Computed values

MACE-MPA-0+D3(BJ) (machine-learned potential) run on Mg2CdZnO4(11-20) slab (P3m1), 8.4-Å-thick slab finished: surface energy per unit area = 1.27 J/m2
CHGNet 0.3.0 (machine-learned potential) run on ZrTi4N5 (I4/m), (001) surface, 4.3 Å film finished: surface energy per unit area = 0.81 J/m2
DFT-PBE run on orthorhombic Ag3Sn(100) slab, 4.9-Å-thick slab finished: surface energy per unit area = 0.59 J/m2
DFT-PBEsol run on TlInBi2(100) slab (Pmma), 9.7-Å-thick slab finished: surface energy per unit area = 0.37 J/m2